monoclinic Al4Ga2P3As3 in Cm, Si atom occupying a P lattice site (site 3 of 3), 1 in 6 by DFT (PBEsol) (remark: doubtful: it relaxed to a cell whose proportions differ from the given one's by over 8%) -> net spin moment of the cell 0.122 μB, largest spin moment on one atom 0.022 μB
melilite-type CuSr2Si2O7, Bi atom occupying a Cu lattice site, 1 in 4 by MS1 -> net spin moment of the cell 2 μB, largest spin moment on one atom 0.684 μB
Hf2ZrS4Se2 in P-3m1, neutral Zr interstitial, 36-atom cell by rev-vdW-DF2 (remark: doubtful) -> net spin moment of the cell 0.365 μB, largest spin moment on one atom 0.029 μB
trigonal TiBaSe3 in P3m1, As atom occupying a Se lattice site (9-fold site), 16.7% As by DFT (PBEsol) (remark: doubtful) -> net spin moment of the cell 0.388 μB, largest spin moment on one atom 0.071 μB
wolframite-type TaScO4 in P2/c, Cr atom occupying a Sc lattice site, 1 in 4 by DFT (r2SCAN) -> net spin moment of the cell 3 μB, largest spin moment on one atom 2.585 μB
Ba3NiGe2O8 in P-3m1, Ga substituting for Ge, 1 in 4 by DFT (PBEsol) -> net spin moment of the cell 3.097 μB, largest spin moment on one atom 1.619 μB
monoclinic RuBaO4F in C2/m, neutral F vacancy, 28-atom cell by vdW-DF2 -> net spin moment of the cell 5.001 μB, largest spin moment on one atom 0.664 μB
trigonal ZnS in P3m1, Ta atom occupying a Zn lattice site (site 2 of 8), 1 in 24 by r2SCAN+D3(BJ)-ATM (remark: doubtful: the moment doesn't fit the electron count, so bands are partly filled on this k-mesh) -> net spin moment of the cell 2.875 μB, largest spin moment on one atom 1.358 μB
rhombohedral Pb2BaC2O6F2 in R-3m, In atom occupying a Pb lattice site, 1 in 8 by r2SCAN+rVV10 -> net spin moment of the cell 1 μB
cubic NbLi3O4 in I-43m, Pb atom occupying a Li lattice site, 1 in 12 by mBJ -> net spin moment of the cell 1 μB, largest spin moment on one atom 0.552 μB
Cs2PdF4 in P4/mmm, Ba substituting for Cs, 1 in 8 by DFT-LDA -> net spin moment of the cell 1 μB, largest spin moment on one atom 0.174 μB
rhombohedral CaSrPI in R3m, Y atom occupying a Ca lattice site, 1 in 7 by DFT (PBEsol) (remark: doubtful) -> net spin moment of the cell 0.073 μB, largest spin moment on one atom 0.007 μB